According to PBEsol, Hf3SnC [Pm-3m] has a lowest zone-center optical phonon frequency (negative if imaginary) of 108.6 1/cm.

At the HSE06 level, CsYSe2 [R3m] shows a volume of 33 Å3/atom.

According to r²SCAN, CdGaSbTe [R3m] has a lattice parameter along the a axis of 4.445 angstrom, a unit cell dimension c of 22.34 angstrom, a calculated density of 5.624 g/cm^3, a ⟨dNN⟩ of 2.708 angstrom, a shortest bond length from Te to its first coordination sphere of 2.675 angstrom and a longest Te bond length in the first coordination shell of 2.819 angstrom.

At the PBEsol level, MgSc2In [Cmcm] shows a volume of 22 Å3/atom.

According to PBEsol, Nb4InZnC2 [P-6m2] has an electronic DOS in a window of about ±0.2 eV centered on the Fermi energy of 0.378 states/eV per atom, a Hill shear modulus of 107.1 GPa, a VRH Young's modulus of 266.6 GPa, a C11 of 331.5 GPa, a C12 of 97.75 GPa and a C13 of 109.8 GPa.

According to MACE-MPA-0 (machine-learned potential), CuAgMnSbS4 [I-4] has a ΔEf of -0.3 eV/atom.

At the HISS+SOC level, PbCd2Te3 [Cc] shows a calculated direct gap Eg,dir of 1.860 eV and an orientationally averaged effective hole mass (harmonic average) of 0.578 mₑ.

According to EV93, KAgTl2O2 [Cm] has an orientationally averaged effective hole mass (harmonic average) of 1.192 mₑ.

At the PBEsol level, vacancy-ordered double perovskite rubidium hexabromoplatinate(IV) shows a volume of 31 Å3/atom.

According to r2SCAN+D3(BJ), ZrSn2Se4Te2 [P3m1] has a calculated density of 5.944 g/cm^3, a ⟨dNN⟩ of 2.760 angstrom, a lattice parameter along the a axis of 3.887 angstrom, a unit cell dimension c of 19.21 angstrom and an average distance from the Sn site to its 6 nearest neighbors of 2.773 angstrom.

According to HSE06, Na2CuAs [Cmcm] (remark: without LO-TO splitting) has a highest optical phonon frequency at Γ of 288 1/cm.

At the r²SCAN level, Co2PdSn4 [R-3m] (biaxially strained by +1.5% in the (0001) plane) (remark: without LO-TO splitting) shows a highest optical phonon frequency at Γ of 206 1/cm.

According to HSE06, Sr2ZrAlO6 [Fm-3m] has a lowest zone-center optical phonon frequency (negative if imaginary) of 78.30 1/cm.

According to TM, Tl2Na2TiTe4 [C222] (remark: doubtful) has an electron effective mass of 1.68 mₑ.

According to PBEsol, BaTaNbO6 [Cm] (remark: without LO-TO splitting) has a highest optical phonon frequency at Γ of 835 1/cm.

According to MACE-MPA-0 (machine-learned potential), HgInSe [P-6m2] (remark: without LO-TO splitting) has a highest optical phonon frequency at Γ of 204 1/cm.